Formula & System & Theory & Remark & Result \\
\hline
hydroxylated (101) face of α-cristobalite SiO$_{2}$ with 4.9 OH nm⁻² present as single silanols & band of the bend of OH bonded to Si (the 2nd highest in wavenumber of 3 such; one mode per cell) at the reacting site before the step Mg-O-H* + HfCl4 → Mg-O-HfCl3* + HCl (earlier: MgCp2 binds at O-H and loses Cp as CpH, then H2O replaces the grafted group's Cp with OH, releasing CpH), A$_{cell}$ = 1.6 nm² & GGA-PBEsol & such values missed their lab check in r2SCAN+rVV10; other bonds also changed, which the equation doesn't show & wave number (harmonic) 1007 cm-1 \\
β-Si3N4(0001) with 6.0 NH2 and 6.0 NH per nm² & band of the torsion of CH3 bonded to C (one mode per cell) at the reacting site after the step N-H* + Mo(NtBu)2(NMe2)2 → N-Mo(NtBu)2(NMe2)* + HNMe2, 1.5 nm² cell & rev-vdW-DF2 & such values missed their lab check in r2SCAN+rVV10; the product may have lower forms & wave number (harmonic) 270 cm-1 \\
hydroxylated α-Al$_{2}$O$_{3}$(1-102) surface with 4.1 terminal and 4.1 bridging OH groups per nm² & band of the antisymmetric deformation of CH3 bonded to Si (6 modes per cell) at the reacting site after the step O-H* + SiMe3(NMe2) → O-SiMe3* + HNMe2, A$_{cell}$ = 1.2 nm² & r2SCAN+rVV10 & such values missed their lab check in r2SCAN+rVV10; the product may have lower forms & intensity-weighted mean harmonic frequency 1454 cm-1; harmonic wavenumber after deuteration (H → D) 1049 cm-1 \\
OH-terminated amorphous InGaZnO$_{4}$ (6.9 OH nm⁻²) & band of the umbrella of CH3 bonded to C (mixed with the wag of CH2 bonded to C and N; 2 modes per cell) at the reacting site before the step O-H* + O-SiH2(NEt2)* → (O)2SiH2* + HNEt2 (earlier: SiH2(NEt2)2 binds at O-H and loses NEt2 as HNEt2), A$_{cell}$ = 1.2 nm² & rev-vdW-DF2 & such values missed their lab check in r2SCAN+rVV10; one small patch, and a learned potential made the glass & intensity-weighted mean harmonic frequency 1357 cm-1 \\
hydroxylated monoclinic HfO2(-111), with 2.3 terminal OH and 2.3 bridging OH per nm² & band of the bend of OH bonded to Hf (one mode per cell) at the reacting site before the step O-H* + SiCl4 → O-SiCl3* + HCl, 1.3 nm² cell & r2SCAN+rVV10 & such values missed their lab check in r2SCAN+rVV10 & wave number (harmonic) 693 cm-1 \\
Si(100)-(2×1), with one H on each dimer atom & gain peak (mostly the symmetric stretch of H bonded to Ru and Si) in the infrared difference spectrum (after less before, reacting groups only, field normal to the surface, 20 cm-1 line width) of the step Si-H* + Ru(EtCp)(dmpd) → Si-Ru(EtCp)* + Hdmpd (dmpd = 2,4-dimethylpentadienyl), 1.2 nm² cell & r2SCAN+rVV10 & the product may have lower forms & wave number (harmonic) 1629 cm-1 \\
bare Mo(110) & band of the symmetric Ru-C stretch of CH bonded to two C and Ru (mixed with the symmetric Mo-Ru stretch of Ru bonded to five C and four Mo; one mode per cell) at the reacting site after the step RuCp2 → Ru(C5H5)* + C5H5*, 1.1 nm² cell & GGA-PBEsol & such values missed their lab check in r2SCAN+rVV10; the product may have lower forms & wave number (harmonic) 311 cm-1 \\
A-type La$_{2}$O$_{3}$ & $\mathrm{Al_{La}}$–$\mathrm{Y_{La}}$ pair, charge 0, C1 but nearly Cs symmetry, local vibrational mode: the highest of 4, mainly a stretch of O-Al & RPBE at r2SCAN's lattice & its lab check passed, but had no case like this & wave number within the harmonic approximation 671 cm-1 \\
GaN & $\mathrm{Fe_{Ga}}$–$\mathrm{Be_{i}}$ pair, charge +2, Cs symmetry, local vibrational mode: the highest of 5 & PBEsol at r2SCAN's lattice & - & wave number within the harmonic approximation 828 cm-1 \\
bare W(110) & band of the antisymmetric W-C stretch of C bonded to O and three W (one mode per cell) at the reacting site after the step Ru(dmbd)(CO)3 → Ru(dmbd)(CO)2* + CO* (dmbd = 2,3-dimethylbutadiene), 1.1 nm² cell & r2SCAN+rVV10 & such values missed their lab check in r2SCAN+rVV10; the product may have lower forms & wave number (harmonic) 430 cm-1; harmonic wavenumber after deuteration (H → D) 432 cm-1 \\
CdTe & $\mathrm{P_{Te}}$–$\mathrm{H_{i}}$ pair, charge 0, C3v symmetry, local vibrational mode: the 2nd highest of 4, a bend or wag of H across its bond to P, 2-fold degenerate & RPBE at r2SCAN's lattice & the structure may be metastable in r2SCAN & ω$_{harm}$ (64-site cell, 1 k-point) 506 cm-1 \\
pristine Ru(0001) slab & band of the C-H stretch of CH3 bonded to N (the lower in wavenumber of 2 such; 2 modes per cell) at the reacting site before the step NMe2* → NMe* + CH3* (earlier: NMe2 is adsorbed alone), A$_{cell}$ = 1.0 nm² & GGA-PBEsol & such values missed their lab check in r2SCAN+rVV10 & intensity-weighted mean harmonic frequency 2640 cm-1 \\
AlN & $\mathrm{Si_{Al}}$–$\mathrm{V_{N}}$ pair, charge -1, Cs symmetry, local vibrational mode: the highest of 2, mostly of atoms other than the defect's Si, in a phonon gap & HSE06 at r2SCAN's lattice & its lab check passed, but had no case like this & wave number within the harmonic approximation 605 cm-1 \\